| crystal | symmetry | functional | remark | CBM effective mass [m_e] |
|---|---|---|---|---|
| SnWO5 | Cm | AM05 | doubtful | 0.64 |
| AlAsO4 | F-43m | PBEsol | - | 0.50 |
| ordered Mg0.5Cd0.5S0.75Se0.25 | Cm | r²SCAN | - | 0.22 |
| RuBiSe | P21/c | r²SCAN | - | 0.49 |